- bare W(110), H2O adsorbed on a full inhibitor layer of N,N-dimethylaniline (bound by PhNMe2 → C8H10N* + ½ H2; 2.0 per nm²), 1.48 nm² cell: r2SCAN+rVV10 (remark: this method missed its lab check on layers' densities and losses) molecular adsorption energy (negative if bound) -0.26 eV
- amorphous HfO₂ with 6.7×10¹⁴ OH/cm², reaction HfCl4 → HfCl3* + Cl* at a full inhibitor layer of benzoic acid (bound by PhCOOH + OH* → C7H5O2* + H2O; 5.0 per nm²), 1.19 nm² cell: r2SCAN+rVV10 (remark: one patch of a glass that a learned potential made) Bader charge of the reacting O atom at the transition state -1.37 e, Bader charge of the reacting Cl atom at the transition state -0.68 e
- bare Cu(111) surface, reaction Ru(tmm)(CO)3 → Ru(tmm)(CO)2* + CO* (Ru(tmm)(CO)3 = tricarbonyl(trimethylenemethane)ruthenium) at a full inhibitor layer of hexafluoroacetylacetone (enol) (bound by Hhfac → C5HO2F6* + ½ H2; 2.7 per nm²), less one molecule per cell,, 1.48 nm² cell, gas at 10 Pa: transition-state theory on rev-vdW-DF2//r2SCAN+rVV10 (remark: not checked against measurements; the inhibitors move aside, over an unknown barrier; with estimated vibrations) log10 of the reverse rate constant in s⁻¹ (250 °C) 5.5, log10 of the forward rate per site in s⁻¹, ignoring the reverse reaction (250 °C) -0.2
- bare Ru(0001) surface, reaction [C6H5O]* + Hf(NMe2)4 → NMe2* + [C6H5O]Hf(NMe2)3* (Hf(NMe2)4 = tetrakis(dimethylamido)hafnium) at a full inhibitor layer of phenol (bound by phenol → C6H5O* + ½ H2; 2.5 per nm²), 1.57 nm² cell: r2SCAN+rVV10 (remark: an unconfirmed saddle) Bader charge of the reacting Ru atom at the transition state 0.21 e, Bader charge of the reacting O atom at the transition state -1.23 e, Bader charge of the reacting Hf atom at the transition state 2.44 e, Bader charge of the reacting N atom at the transition state -1.08 e
- amorphous SiO₂ with 4.1 OH per nm² after the reaction O-H* + CoCp2 → O-Co(C₅H₅)* + CpH, reaction Co(C5H5)* + H2 → CoH(C5H5)* + H* (with that H on an atom that held the fragment), 1.45 nm² cell: r2SCAN+rVV10 (remark: not checked against measurements; one patch of a glass that a learned potential made; the precursor's own reaction is doubtful; the slab has a lower form) reaction energy (from the separated reactants to the adsorbed products) 0.28 eV
- bare TiN(100), reaction C4H4N* + H2 → pyrrole + H* at a full inhibitor layer of pyrrole (bound by pyrrole → C4H4N* + ½ H2; 3.9 per nm²), 1.78 nm² cell, gas at 10 Pa: transition-state theory on rev-vdW-DF2//r2SCAN+rVV10 (remark: r2SCAN+rVV10 missed its lab check on layers' densities and losses) Arrhenius activation energy of desorption of the gaseous product (250 °C) 0.59 eV, log10 of the rate constant of desorption of the gaseous product in s⁻¹ (250 °C) 12.0
- a-Al₂O₃ (7.2 OH/nm²) bearing O-Mo(PhEt)(PhEt·H)* formed by O-H* + Mo(PhEt)2 → O-Mo(PhEt)(PhEt·H)*, reaction Mo(PhEt)(PhEt·H)* + H2 → MoH(PhEt)* + PhEt·H2, 2.22 nm² cell, gas at 10 Pa: transition-state theory on r2SCAN+rVV10 (remark: not checked against measurements; a lower path may exist; a spin crossing wasn't calculated; a structure isn't fully relaxed; an unconfirmed saddle; its electronic state is in doubt; one patch of a glass that a learned potential made; the saddle may be that of another motion; the slab has a lower form; with estimated vibrations) log10 of the net rate per site in s⁻¹, ignoring competing reactions (150 °C) -13.6, log10 of the net rate per site in s⁻¹, ignoring competing reactions (250 °C) -9.4, log10 of the net rate per site in s⁻¹, ignoring competing reactions (350 °C) -6.7, log10 of the net rate per site in s⁻¹, ignoring competing reactions (450 °C) -4.9